Calculated properties

Formula  Space group  System  Method  Remark  Orientationally averaged specific residual resistivity (dilute limit) [μΩ cm per at.%]
Al4Ca  I4/mmm  interstitial O next to a vacancy of Al, vacancy on the 4e Al site, in a hole beside the vacant site  PBEsol + defect scattering theory  not checked against measurements; less reliable, as a host atom has left its site  34.6